cubic TiMo7(211) surface (space group #229) | r2SCAN | surface energy per unit area 3.1 J/m²
monoclinic K3In4Bi4(20-3) surface (space group #12) | r2SCAN+rVV10 (remark: perhaps lowered by a distortion) | surface energy per unit area 0.4 J/m²